Simulation summary

r²SCAN gives LaAu3Ga4 (P4/mmm) an average QTAIM charge of La of 1.69 e, an average QTAIM charge of Au of -1.18 e and an average QTAIM charge of Ga of 0.47 e.